Simulation summary

DFT-HSE06 predicts that trigonal SrNiSO6 in P312 (+0.5% (0001) biaxial strain) (remark: doubtful) has a harmonic mean of the directional hole effective masses of 3.310 mₑ.
mTASK gives trigonal Ba3ZnTaNbO9 in P3m1 (at the lattice parameters of Sr3ZnTaNbO9) a calculated bandgap of 4.21 eV.
DFT-HSE06 gives monoclinic Sr2Au2InGa5 in C2 a calculated bandgap of 0.00 eV.
DFT-r2SCAN gives tetragonal CaRuCuSi2 in I-4m2 (-1% (001) biaxial strain) a length of lattice vector a of 3.977 Å, a c lattice constant of 10.21 Å, a crystallographic density Dx of 5.363 g/cm³, a mean nearest-neighbour (NN) spacing of 2.516 Å, a shortest Ru nearest-neighbour distance of 2.375 Å and a maximum first-shell Ru–neighbour separation r_max of 2.375 Å.
DFT-PBEsol gives trigonal CdHg3Zn4S8 in P3m1 (remark: without LO-TO splitting) a highest Γ-point phonon frequency of 332 cm-1.
HSEsol gives monoclinic Pb3Ti2SnO9 in Cm (-1.5% strain applied along the [001] axis) a calculated bandgap of 3.51 eV.
DD-PBE0 predicts that tetragonal AgAlGeO4 in I-4 (-2.4% (001) biaxial strain) has a calculated min. direct gap of 3.249 eV.
DFT (LDA) predicts that rhombohedral SnAu in R-3m (remark: doubtful: it includes the strain energy of another functional's geometry) has a formation energy per atom of -0.14 eV atom⁻¹. In experiments on SnAu (hexagonal, P63/mmc), the formation enthalpy is -0.158 eV/atom (298 K).
DFT-PBEsol predicts that AgBiS2 in R-3m has a length of lattice vector a of 3.989 Å, a c lattice constant of 18.48 Å, a crystallographic density Dx of 7.453 g/cm³ and a mean nearest-neighbour (NN) spacing of 2.744 Å. As measured, AgBiS2 (R-3m) has a = 4.07, c = 19.06 Å (β, matildite). As measured, AgBiS2 (matildite, P-3m1) has a density of 6.9 g/cm³ (measured density).
DFT-PBEsol predicts that rhombohedral Ag8In3Sn in R3m (+2% strain applied along the [0001] axis) has a V/N of 19.6 A^3/atom.
DFT-PBEsol gives FeCuAl in P4/nmm (spins parallel) a length of lattice vector a of 2.917 Å, a c lattice constant of 8.426 Å, a crystallographic density Dx of 6.782 g/cm³ and a mean nearest-neighbour (NN) spacing of 2.473 Å.
DFT-r2SCAN predicts that ZrTiPd2Si2 in P-4m2 has a K0 of 153 GPa.
GFN1-xTB (tight binding) gives tetragonal Al4NPAs2 in P-4m2 a V/N of 18.7 A^3/atom.
MACE-MPA-0 (machine-learned potential) gives GeSi6C6Sn in R3m a formation energy per atom of 0.10 eV atom⁻¹.
r2SCAN+D3(BJ) gives monoclinic C4H8N2S2 in C2/c a conduction-band effective mass of 1.03 mₑ.
PET-MAD-S 1.6+D3(BJ) (machine-learned potential) predicts that SnTeSe4 in C2/m has a V/N of 26.8 A^3/atom.